{"compound": "polar orthorhombic (Pca21) ZrO2 with Y on 3.12% of the cation sites and Cl on 1.56% of the anion sites", "system": "σ = 0, Zr31YO63Cl SQS (one configuration), lowest path found for P reversal of 32 f.u., no constraint on the path", "method": "r2SCAN+rVV10", "V‡ per cation site [Å3]": 34.41, "calculated band gap E_g (at the transition state) [eV]": 4.41}